First-principles data

Task: estimate the PBEsol+SOC result for tetragonal CeAu4ZnGa intermetallic (#119).
Answer: average DOS within approximately ±0.4 eV of the Fermi level 1.378 states/eV per atom, maximum local spin moment 0.373 μB and largest orbital moment magnitude on any atom 0.387 μB